DFT results

NiPNO5 (space group Pmn21) by r²SCAN+U+rVV10 -> highest phonon frequency 2046 cm-1, highest longitudinal phonon frequency at gamma 2046 cm-1